With r2SCAN meta-GGA, we obtain for wurtzite-stannite Cu$_2$ZnGeSe$_4$ (-1.6% biaxial strain parallel to (100)) a longest distance from Cu to its first shell of neighbours of 2.406 Å and a strain normal to the (100) plane of 1.416 %.

Calculations on Ti$_5$Sb (space group Cmmm) with MACE-MPA-0 (machine-learned potential) (remark: doubtful: it relaxed to a cell whose proportions differ from the given one's by over 8%) yield a shear modulus (Hill average) of 39.64 GPa, a Young's modulus (Hill average) of 105.6 GPa, a Poisson's ratio (Hill average) of 0.331, a longitudinal speed of sound in a polycrystal of 5.263 km/s, a transverse speed of sound in a polycrystal of 2.643 km/s and an elastic Debye temperature of 339.2 K.